Computed values

Crystal; Symmetry; System; Method; Remark; Surface energy [J/m²]
Tl4In2TeSe4(110); No. 36; -; r²SCAN+rVV10; -; 0.34
TaAs(107); No. 109; -; DFT-r2SCAN; -; 2.15
Nb4BeSi(201); No. 124; -; DFT-r2SCAN; -; 2.80
Zn2Co3IrS8(110); No. 215; non-spin-polarized; DFT-r2SCAN; may be polar; 1.08